Calculated properties

We ran HSE06 on r²SCAN geometries (VASP) on O_C at the (111) intrinsic stacking fault in cubic C [Fd-3m] (charge 0, relative to its site in the bulk) (remark: not checked against measurements) and found that its E_seg (hexagonal stacking, 0.3 Å from the fault midplane) is -1.142 eV and its E_seg (hexagonal stacking, 1.8 Å from the fault midplane) is -0.873 eV.
When interstitial lithium at an intrinsic stacking fault on the (111) plane of cubic AlSb [F-43m] (charge +1, relative to its lowest site in the bulk on the polar fault's lower-energy side) is calculated with r²SCAN (VASP) (remark: not checked against measurements; uncertain by about 0.005 eV from the potential step across the fault), the relative energy of the site coordinated by 3 Al and 3 Sb atoms, 1.7 Å from the fault centre towards the cation-terminated face is -0.012 eV, the site energy at 4.9 Å from the fault center toward the anion face, next to 4 Sb is -0.007 eV, the relative energy of the site coordinated by 4 Al, 4.9 Å from the fault centre towards the cation-terminated face is 0.044 eV, the relative defect energy ΔE at a site with 4 aluminum and 6 antimony neighbours, 5.8 Å from the fault mid-plane on the anion-face side is 0.056 eV and the relative energy of the site coordinated by 4 Al, 12.1 Å from the fault centre towards the cation-terminated face is 0.057 eV.
We ran PBEsol on the Co impurity on the (100) surface of cubic Cu [Fm-3m] (unreconstructed, with the step along [011], on the vicinal (9 -1 1) surface with terraces 11.4 Å wide, one Co per 7.6 Å of step, relative to Co in place of a top-layer Cu atom in the terrace's middle) (remark: not checked against measurements) and found that its site energy of the solute embedded in the step edge in place of one copper atom is 0.09 eV, its site energy for substitution of a top-layer Cu atom at the foot of the step is -0.20 eV, its energy of the adatom site at the step, with the extra Cu atom at its bulk chemical potential is 0.50 eV and its terrace adatom site energy E_site (bulk reference for the extra host Cu atom) is 1.05 eV.
When Ca on B's site at the coherent twin boundary on (111) in BP [F-43m] (a rotation twin, charge -1, relative to its site in the bulk on the polar fault's lower-energy side) is calculated with PBEsol on rescaled r²SCAN geometries (VASP) (remark: not checked against measurements; uncertain by about 0.005 eV from the potential step across the fault), the site energy at 1.0 Å from the fault center toward the anion face (hexagonal stacking) is 0.008 eV and the E_site at d = 1.6 Å from the fault center (cation-face side, cubic layer) is -0.495 eV.
We ran HSE06 on r²SCAN geometries (VASP) on interstitial Li at the I3-type (T2) stacking fault on the (0001) plane in hexagonal Ge [P63/mmc] (charge +1, relative to its lowest site in the bulk) (remark: not checked against measurements) and found that its relative energy of the site adjacent to 6 germanium atoms at a distance of 0.0 Å from the middle of the fault is 0.024 eV.
When As solute atom at an B lattice site, coherent TB on (111), in cubic BAs [F-43m] (a rotation twin, charge 0, relative to its site in the bulk) is calculated with PBEsol on rescaled r²SCAN geometries (VASP) (remark: not checked against measurements), the site energy at 1.1 Å from the fault center toward the anion face (hexagonal stacking) is 0.051 eV and the E_site at d = 1.7 Å from the fault center (cation-face side, cubic layer) is -0.242 eV.
When Te_N at the (111) intrinsic stacking fault in cubic AlN [F-43m] (charge +1, relative to its site in the bulk on the polar fault's lower-energy side) is calculated with r²SCAN (VASP) (remark: not checked against measurements; uncertain by about 0.02 eV from the potential step across the fault), the site energy at 0.3 Å from the fault center toward the anion face (hexagonal stacking) is 0.617 eV, the site energy at 2.2 Å from the fault center toward the cation face (hexagonal stacking) is 0.080 eV, the site energy at 2.8 Å from the fault center toward the anion face (cubic stacking) is 0.572 eV, the E_site at d = 4.7 Å from the fault center (cation-face side, cubic layer) is -0.250 eV and the E_site at d = 12.3 Å from the fault center (cation-face side, cubic layer) is 0.006 eV.
We ran r²SCAN+rVV10 on rescaled PBEsol geometries on the Pd impurity on the (110) surface of cubic Mo [Im-3m] (unreconstructed, with the step along [1-11], on the vicinal (5 4 -1) surface with terraces 11.5 Å wide, one Pd per 8.1 Å of step, relative to Pd in place of a top-layer Mo atom in the terrace's middle) (remark: not checked against measurements) and found that its site energy of the solute embedded in the step edge in place of one molybdenum atom is -0.34 eV, its site energy for substitution of a top-layer Mo atom at the foot of the step is 0.65 eV, its energy of the adatom site at the step, with the extra Mo atom at its bulk chemical potential is -0.31 eV and its terrace adatom site energy E_site (bulk reference for the extra host Mo atom) is 0.05 eV.
When O_Si at the (0001) I3 (T2) stacking fault in hexagonal Si [P63/mmc] (charge 0, relative to its site in the bulk) is calculated with PBEsol on rescaled r²SCAN geometries (VASP) (remark: not checked against measurements), the E_seg (hexagonal stacking, 1.2 Å from the fault midplane) is 0.036 eV and the site energy at 2.0 Å from the fault center (cubic stacking) is 0.021 eV.
When C interstitial at the (111) coherent twin boundary in cubic Ag [Fm-3m] (relative to its lowest site in the bulk) is calculated with PBEsol on rescaled r²SCAN geometries (VASP) (remark: not checked against measurements), the relative energy of the site adjacent to 6 silver atoms at a distance of 1.2 Å from the middle of the fault is -0.105 eV.